Computed values

Task: estimate the HSE result for H_i near the HfO₂/SiO₂/Si₀.₇₅Ge₀.₂₅(001) interface (Si₀.₇₅Ge₀.₂₅ strained to Si) (1.0 Å into the Si0.75Ge0.25 from interface 1, the upper (001) face of Si0.75Ge0.25 against SiO2, bonded to 2 Si at charge +1, bonded to 1 Si at charge -1) (remark: one site in one model; shallow levels aren't counted; probably a metastable form; its depth differs with its charge).
Answer: stable charge state at the VBM of Si₀.₇₅Ge₀.₂₅ 1 e and charge state with the lowest formation energy for E_F at the CBM of Si₀.₇₅Ge₀.₂₅ -1 e

Q: What does HISS give for interstitial H near the interface of SiO₂ on Si₀.₇₅Ge₀.₂₅(001) strained to Si (3.9 Å into the Si0.75Ge0.25 from interface 2, bonded to 2 Si at charge +1, bonded to 1 Si at charge -1) (remark: one site in one model; shallow levels aren't counted)?
A: The stable charge state at the VBM of Si₀.₇₅Ge₀.₂₅ is 1 e and the charge state with the lowest formation energy for E_F at the CBM of Si₀.₇₅Ge₀.₂₅ is -1 e.